First-principles data

According to r2SCAN+rVV10, trigonal Mo₃TaS₅Se₃ in P3m1 (+1% (0001) biaxial strain) has a net magnetization of 0.06 μB per atom.
At the PBEsol level, Eu3Pd4In4 in I-43m shows a net magnetization of 1.91 μB per atom.
At the PBE level, Fe3Ag2Co3Ga2 in P4mm shows a net magnetization of 1.25 μB per atom.
According to r2SCAN, MnRhSb6 in C2/m has a net magnetization of 0.25 μB per atom.